DFT results

Q: What does r²SCAN+rVV10 give for the band of the skeletal bend at C bonded to two C, Mo and N (mixed with the symmetric Mo-N stretch of NH bonded to C and two Mo; the 3rd highest in wavenumber of 3 such; one mode per cell) at the reacting site after the step aniline → NHPh* + H* (aniline dissociates at a bond to H) on bare Mo(110) (1.1 nm² cell) (remark: the product may have lower forms)?
A: The contribution of the assigned motion to the band is 26 %.

Task: estimate the r²SCAN+rVV10 result for the band of the skeletal bend at C bonded to O and Ru (mixed with the skeletal bend at Ru bonded to six C and O; the highest in wavenumber of 3 such; 2 modes per cell) at the reacting site after the step Ru(chd)(CO)3 → Ru(chd)(CO)2* + CO (chd = 1,3-cyclohexadiene) on α-cristobalite SiO2(101) with 4.9 single silanols per nm² (1.6 nm² cell) (remark: the product may have lower forms).
Answer: contribution of the assigned motion to the band 38 %

Task: estimate the r²SCAN+rVV10 result for the band of the bend of CH bonded to two C and Ru (mixed with the C-C stretch of CH2 bonded to two C; the 7th highest in wavenumber of 7 such; 3 modes per cell) at the reacting site after the step Ru(chd)(CO)3 → Ru(chd)(CO)2* + CO (chd = 1,3-cyclohexadiene) on β-Si3N4(0001) with NH2 and NH coverages of 6.0 and 6.0 nm⁻² (A_cell = 1.5 nm²) (remark: the product may have lower forms).
Answer: contribution of the assigned motion to the band 55 %